{"formula": "gas-phase dissociation SnMe2(vinyl) → SnMe(vinyl) + CH3", "xc": "r2SCAN-D4//ωB97X-D3(BJ)", "remark": "not checked against measurements", "bond dissociation energy at 0 K [eV]": 1.55}
{"formula": "BI3 adsorbate on Mo(111)", "xc": "rev-vdW-DF2", "remark": "this method missed its lab check", "adsorption energy E_ads (negative = bound) [eV]": -2.43, "ΔE_form with HI, BH3 and H2 gases as the energy reference [eV]": -4.13}
{"formula": "amorphous In-Ga-Zn-O (In:Ga:Zn = 4:2:3)", "case": "quenched sample no. 2, free of defects", "xc": "HSE06 ΔSCF on r2SCAN geometries", "remark": "such values missed their lab check; a learned potential made the glass", "shift in mean XPS binding energy difference (O 1s − In 3d), referenced to crystalline In2O3 [eV]": 0.07, "shift of the average ΔBE (O 1s − Ga 2p) from its value in crystalline β-Ga2O3 [eV]": -0.39, "shift in mean XPS binding energy difference (O 1s − Zn 2p), referenced to crystalline ZnO [eV]": -0.33}
{"formula": "amorphous InGaZnO4 (a-InGaZnO4)", "case": "O atom (bonded to 1 In, 1 Ga and 1 Zn; 3.84 Å from the defect) at interstitial H (charge -1; as a hydroxyl; nearest metals Ga at 2.4 Å, Ga at 2.5 Å, Ga at 2.7 Å, In at 2.8 Å and Ga at 2.9 Å)", "xc": "r2SCAN", "remark": "not checked against measurements; a learned potential made the glass; it may ionize in a larger cell; metals trap two of the electrons, and in HSE06 such forms are almost never as stable as charge +1; without the cell's charged background, about 0.2 eV higher per unit of positive charge; with the core hole its sign may differ", "initial-state O 1s binding energy relative to the average for oxygen in the defect-free film [eV]": -0.57, "O 1s BE shift (initial state only, same atom, defective minus pristine) [eV]": 0.03}
{"formula": "a-SiO2 (4.1 OH/nm²)", "case": "TaCl5 adsorbed on a full inhibitor layer of (dimethylamino)trimethylsilane (bound by SiMe3(NMe2) + H* → SiC3H9* + C2H7N; 2.8 per nm²), 1.45 nm² supercell, gas pressure 10 Pa", "xc": "transition-state theory on rev-vdW-DF2//r2SCAN+rVV10", "remark": "not checked against measurements; one patch of a glass that a learned potential made; the slab has a lower form; with estimated vibrations", "common logarithm of the fraction of sites occupied by the intact molecule at equilibrium at 400 °C, disregarding reactions": -10.2}
{"formula": "Al in place of Hf in a stack of (001) monoclinic HfO2 between (001) Ti3AlC electrodes", "case": "interface 1, 2.8 Å from the electrode's outermost plane, site with 6 O neighbours, 7.5×10¹³ per cm²", "xc": "LAK", "remark": "one site in one model; only its sign was checked against measurements", "ΔSBH for electrons (positive = increase in effective work function) [eV]": 0.20}
{"formula": "W in place of one Si atom in the top plane of the Ru/Si-terminated CsCl-type RuSi(110) surface", "xc": "rev-vdW-DF2", "remark": "this method missed its lab check on pure metals", "ΔE_sub (W from W(s), Si to Si(s)) [eV]": 2.04, "ΔE_seg (this site minus the equivalent site at 4.2 Å depth) [eV]": -0.03}
{"formula": "gas-phase dissociation CoCp(PH3)⁻ → CoCp⁻ + PH3", "xc": "ωB97M-V//ωB97X-D3(BJ)", "remark": "not checked against measurements; a structure keeps a stray imaginary mode", "E_diss at 0 K [eV]": 0.77}
{"formula": "aqueous conversion of [Co(C2H4O7P2)(H2O)3]⁻ (octahedral, quintet, ligand bound by 1 alcohol O and 2 phosphoryl O, protonated at phosphoryl O) to [Co(C2H4O7P2)(H2O)4]⁻ (octahedral, singlet, ligand bound by 1 alcohol O and 1 phosphoryl O, protonated at phosphoryl O)", "case": "balanced by liquid water; ligand, in any protonation state: 1-hydroxyethane-1,1-diphosphonate", "xc": "ωB97M-V/SMD//B3LYP-D4 with no outer waters", "remark": "not checked against measurements; a ligand is largely a radical, so the oxidation state is only formal", "ΔG°(25 °C) [kJ mol⁻¹]": 36.5}
{"formula": "LuNiP", "sg": "P63/mmc", "case": "r2SCAN structure", "xc": "LAK", "ballistic conductance per unit area across the (0001) plane [×10¹⁵ S/m²]": 0.433, "ballistic conductance per unit area across the (10-10) plane [×10¹⁵ S/m²]": 0.454, "ballistic conductance per unit area across the (11-20) plane [×10¹⁵ S/m²]": 0.451, "ballistic conductance per unit area across the (10-11) plane [×10¹⁵ S/m²]": 0.455}
{"formula": "Si", "case": "interstitial H paired with a substitutional Au atom (H_i–Au_Si), charge -1, spin 1/2, about C1 symmetry, nucleus: Si with 4 Si at 2.36 to 2.37 Å, 3.81 Å from the atom with the most spin", "xc": "HSE06", "remark": "the isotropic part lacks core polarization", "smallest-magnitude principal value of the ²⁹Si hyperfine tensor [MHz]": -21.8, "²⁹Si A-tensor principal component of second-largest magnitude [MHz]": -22.5, "largest-magnitude principal value of the ²⁹Si hyperfine tensor [MHz]": -35.7}
{"formula": "Ag(111) with adsorbed HCl and no other surface species or termination layer", "case": "undissociated, 0.87 molecules/nm²", "xc": "r2SCAN+rVV10", "q_ads (Bader, net) [e]": -0.04, "adsorbate-induced work-function shift, Δφ [eV]": 0.08}
{"formula": "gaseous CoCp(CO)2", "case": "name: dicarbonyl(cyclopentadienyl)cobalt", "xc": "r2SCAN-D4//ωB97X-D3(BJ)", "remark": "not checked against measurements; the double hybrid and the other functionals disagree", "adiabatic electron affinity (AEA) [eV]": 0.64, "vertical detachment energy of the anion [eV]": 1.25}
{"formula": "reaction Rh(CH2CHCHCH2)(Cp)* + O* → Rh(CH2CHCCH2)(Cp)* + OH* on Rh(111)", "xc": "harmonic transition-state theory on RPBE//rev-vdW-DF2", "log10 k_fwd (s⁻¹ per site, unit coverages) at 200 °C": -4.8, "log10 k_fwd (s⁻¹ per site, unit coverages) at 300 °C": -1.8, "log10 k_fwd (s⁻¹ per site, unit coverages) at 400 °C": 0.3, "log10 of the site-normalized backward rate constant in s⁻¹ at unit coverages, 300 °C": -5.1}
{"formula": "the Zr adatom on Al-terminated D023 Al3Zr(001)", "case": "ideal cut, lowest-energy termination", "xc": "PBEsol", "remark": "the same calculation in r2SCAN missed its lab check on pure metals' adatoms; its lowest form is Zr on Al's site plus Al adatom; this ideal face wouldn't be stable in equilibrium", "hopping barrier [eV]": 2.06, "ΔE_f + ΔE_m for diffusive transport, stoichiometric crystal at 300 °C [eV]": 3.24, "saddle-point energy relative to the unreconstructed defect [eV]": 1.03}
{"formula": "wurtzite Al0.75Sc0.25N co-doped with Ca on 2.08% of cation sites and O on 2.08% of anion sites", "case": "no applied stress, one SQS realization with cell contents Al35Sc12CaN47O", "xc": "HSE06", "static k value perpendicular to the c-axis at fixed strain": 8.97, "ε_33^S (static)": 12.13}
{"formula": "amorphous In-Ga-Zn oxide (In:Ga:Zn = 1:1:2)", "case": "O atom (bonded to 1 Ga and 2 Zn; to 1 In, 1 Ga and 2 Zn without the defect; 3.31 Å from the defect) at an O vacancy (charge 0; the missing O was bonded to 1 In, 1 Ga and 2 Zn; nearest metals Zn at 1.6 Å, Zn at 1.7 Å, In at 2.1 Å, Ga at 2.9 Å and Ga at 3.7 Å)", "xc": "r2SCAN", "remark": "such values missed their lab check; a learned potential made the glass; includes a lasting rearrangement of the glass", "oxygen-17 quadrupolar coupling C_Q [MHz]": 4.16, "asymmetry parameter η of the electric field gradient tensor": 0.82}
{"formula": "the reaction Ru(acac)3* → Ru(acac)2* + acac* on Ru(0001) precovered with 1.3 acac per nm²", "case": "1.59 nm² cell, acac: acetylacetonate", "xc": "optB88-vdW//rev-vdW-DF2", "remark": "the same calculation in rev-vdW-DF2 missed its lab check on clean surfaces' barriers; the barrier may be too high, as the path starts above the reactants' lowest state; DFT didn't follow the whole path", "activation energy from the adsorbed reactant [eV]": 0.62}
{"formula": "fluorinated α-phase Al2O3(0001) with 15.3 F per square nanometre", "case": "reaction Al* + F* + Ga(NMe2)3(g) → Al(NMe2)* + GaF(NMe2)2(g) at a top Al atom (originally bonded to 3 O and 3 F), 1.37 nm² supercell", "xc": "RPBE//r2SCAN+rVV10", "remark": "not checked against measurements", "reaction energy of ligand uptake [eV]": 1.87}
{"formula": "clean tungsten (110) surface", "case": "reaction [C5H14NSi]* + AlMe2(OiPr) → Me* + [C5H14NSi]AlMe(OiPr)* (AlMe2(OiPr) = isopropoxodimethylaluminium) at a full inhibitor layer of (dimethylamino)trimethylsilane (bound by SiMe3(NMe2) → SiC5H14N* + ½ H2; 2.0 per nm²), surface cell area 1.48 nm²", "xc": "rev-vdW-DF2//r2SCAN+rVV10", "remark": "not checked against measurements; other bonds change too", "energy change of reaction from isolated reactants to adsorbed products [eV]": -0.23}
{"formula": "ZnO", "case": "Te-on-O substitution (TeO), charge 0, atom: O with 5 Zn at 2.00 to 2.59 Å, 5.1 Å from the defect", "xc": "r2SCAN ΔSCF", "remark": "such values missed their lab check", "ΔE_B(O 1s) relative to the perfect crystal [eV]": 0.05, "O 1s initial-state CLS vs. defect-free bulk [eV]": 0.15, "core-hole screening component of the oxygen 1s XPS chemical shift vs. the defect-free crystal [eV]": -0.10}
{"formula": "ionization equilibrium [WO2(C2O4)(OH)(H2O)]⁻ ⇌ H⁺ + [WO2(C2O4)(OH)2]²⁻ in water", "case": "ligand, in any protonation state: oxalate", "xc": "r2SCAN-D4/SMD//B3LYP-D4 with 12 explicit outer waters", "remark": "the same calculation in ωB97M-V/SMD missed its lab check; the method's mean absolute error on like measurements is 2.6 log units; a structure keeps a stray imaginary mode", "dissociation constant (pKa, 25 °C)": 2.2}
{"formula": "gaseous tetrakis(trifluorophosphine)nickel (Ni(PF3)4)", "case": "P atom (bonded to 3 F and Ni; one of 4 alike), isolated-molecule calculation", "xc": "PBEsol ΔSCF on r2SCAN+rVV10 geometries", "remark": "its lab check passed, but lacked some of these elements", "P 2p3/2 XPS binding energy on the vacuum scale with single-line experimental calibration [eV]": 140.87, "P 2p3/2 chemical shift referenced to the phosphorus atom bonded to 3 H in the free PH3 molecule [eV]": 3.83}
{"formula": "β-Ga2O3", "sg": "C2/m", "case": "vacancy of Ga, charge +1, spin 1, on the Ga site with 4 O at a mean 1.84 Å, about C1 symmetry, nucleus: Ga with 6 O at 1.90 to 2.12 Å, 1.97 Å from the atom with the most spin", "xc": "DD-PBE0 on HSE06 geometries", "remark": "a lower, rearranged state exists; the state is in doubt", "⁶⁹Ga quadrupole coupling constant [MHz]": 18.5, "N↑ − N↓ in the atom's Voronoi cell [electrons]": -0.007}
{"formula": "rutile SnO2", "sg": "P42/mnm", "case": "vacancy of O next to interstitial H, charge +1, atom: Sn with 5 O at 2.03 to 2.06 Å and 1 H at 2.12 Å, 2.1 Å from the defect", "xc": "HSE06 ΔSCF on r2SCAN geometries", "remark": "such values missed their lab check, which had only other elements; the H fills the vacancy", "ΔE_B(Sn 3d) relative to the perfect crystal [eV]": 0.62}
{"formula": "the gas-phase reaction LaCp3(AsH3) → LaCp3 + AsH3", "xc": "a collision-limit estimate on PBE0-D3(BJ)", "remark": "not checked against measurements", "log10 of the upper-bound first-order rate constant (s⁻¹) in the high-pressure limit at 200 °C": 12.4}
{"formula": "adsorbate-free Co(0001)", "case": "O atom (in ClMoO2; bonded to Mo, and to 3 Co of the surface) of reacted MoO2Cl2 (split into ClMoO2 (on Co) and Cl (on Co)), at a coverage of 1.19/nm²", "xc": "PBEsol ΔSCF on r2SCAN+rVV10 geometries", "remark": "its lab check passed, but had no case like this; other products may be lower", "O 1s binding energy (referenced to the Fermi level, calibrated to one measured line) [eV]": 530.77}
{"formula": "capacitor at V = 0 (film: wurtzite AlN (0001), both electrodes: IrO2 (101) with O termination)", "case": "8 cation planes thick, rutile IrO2 strained to fit the film, single domain, polarized from bottom to top, with one N moved from the film's outermost layer into the electrode at the bottom interface, one per 50 Å², neutral cell, planes counted from the interface that the polarization points away from", "xc": "r2SCAN+rVV10", "remark": "not checked against measurements; an electrode reconstructed; the vacancy moved or changed its form; the defect is spread over several sites", "cation ⟨q_Bader⟩ in cation layer 7 [e]": 2.40, "cation ⟨q_Bader⟩ in cation layer 8 [e]": 2.38}
{"formula": "a free-standing (011) film of 5 cation layers cut from polar orthorhombic (Pmn21) HfO2", "case": "indexed on a 3.4 × 5.1 × 3.8 Å cell, with 1 × (F⁻ added on the positive face and O replaced by F on the negative face) per 43 Å² cell", "xc": "r2SCAN+rVV10", "remark": "the same calculation in HSE06 missed its lab check; it may have no barrier to the lower form; only metastable; the k-mesh can miss a band edge", "ionisation potential from the bulk valence band maximum at the positively polarised face [eV]": 8.55, "ionisation potential from the bulk valence band maximum at the negatively polarised face [eV]": 8.13}
{"formula": "GaN", "case": "Cu-on-Ga substitution (CuGa), charge state -1, 1 unpaired electron", "xc": "PBEsol", "remark": "sensitive to a small gap between the defect's levels", "minimum principal value of the onsite force-constant tensor Φ_ii of the copper atom [eV/Å²]": 4.6, "intermediate principal on-site spring constant k_mid of copper [eV/Å²]": 8.3, "on-site force constant of Cu along the stiffest direction [eV/Å²]": 10.5}
{"formula": "C vacancy near the interface of SiO2 on 4H-SiC(11-20)", "case": "4H-SiC region, 6.8 Å from interface no. 2, 4 Si in the site's first coordination shell", "xc": "r2SCAN", "remark": "one site in one model; a metastable level in HSE06; the same calculation in HSE06 missed its lab check", "(0/-1) charge transition level above the VBM of 4H-SiC [eV]": 2.35, "(-1/-2) charge transition level above the VBM of 4H-SiC [eV]": 2.35}
{"formula": "fcc Al(111) with one adsorbed Al atom per cell", "case": "111 Å² surface cell", "xc": "LAK + Boltzmann transport", "remark": "the same calculation in r2SCAN missed its lab check", "1 - p (0 for a specular surface)": 0.555, "surface-scattering contribution to the resistivity–thickness product per surface, thick-film limit [μΩ cm nm]": 5.36, "σ_diff per defect [Å²]": 8.5, "resistivity-thickness product increment from surface defects, per unit areal density (1 nm⁻²), referenced to the clean surface [μΩ cm nm]": 0.82}